Simulation summary

We ran r²SCAN+rVV10 on HfGe2O6 in P42/mnm and found that its mean atomic volume is 10.3 Å³ per atom.